Simulation summary

compound  space group  theory  result  measured
FeI2  P-3m1  r2SCAN+rVV10  magnetic moment per atom 0.00 Bohr magnetons per atom  -
MgI₂O₇  No. 31  r2SCAN meta-GGA  magnetic moment per atom 0.00 Bohr magnetons per atom  -
Al₇Mo₃Ti₁₀  No. 166  DFT (PBE)  modulus of rigidity 42.9 GPa; modulus of elasticity 116 GPa  -
ScAgSe₂  No. 160  HSE06 hybrid DFT  calculated minimum vertical gap between the valence and conduction bands 2.44 eV  -
emplectite (CuBiS₂)  -  r2SCAN+D4  enthalpy of formation -0.37 eV/atom  formation enthalpy -138.2 kJ/mol (298 K, EMF)
AsTeS  No. 14  r2SCAN+D4  crystallographic density Dx 4.67 g/cc; E_compound − E_competing phases 88 meV/atom  -
PdTe₆Cl₂  No. 14  r2SCAN+rVV10  enthalpy of formation -0.27 eV/atom  -
2H-MoSeS  P63mc  r2SCAN+D4  calculated ΔE (lowest direct gap − fundamental gap, free-standing 1L) 0.04 eV; isolated-layer ionization energy IE (work function if metallic) 5.84 eV; vacuum level difference across the freestanding monolayer 0.75 eV; calculated band gap increase from bulk to freestanding monolayer 0.67 eV; net magnetic moment per unit area of a freestanding monolayer 0 μB per nm²  -